Computed values

r2SCAN predicts that a neutral Oᵢ center in pseudobrookite-type FeTi₂O₅ (48-atom simulation cell) has a net magnetic moment of the simulation cell (spin only) of 26 μ_B and a largest local spin magnetic moment μ_spin of 3.792 μ_B.

r²SCAN+D3(BJ) predicts that a S(Cl) center in Cs₂SeF₂Cl₄ in I4/mmm, tetragonal (1-in-16 replacement) has a net magnetic moment of the simulation cell (spin only) of 1 μ_B and a largest local spin magnetic moment μ_spin of 0.583 μ_B.

r2SCAN gives V substituting for Hf in Ba2HfO4 in I4/mmm (1 in 5) (remark: doubtful) a net magnetic moment of the simulation cell (spin only) of 1 μ_B.

HSE06 predicts that a neutral Sb vacancy (site 3 of 3) in GaAl5As3Sb3 in Cm (24-atom cell) (remark: doubtful) has a net magnetic moment of the simulation cell (spin only) of 0.500 μ_B and a largest local spin magnetic moment μ_spin of 0.060 μ_B.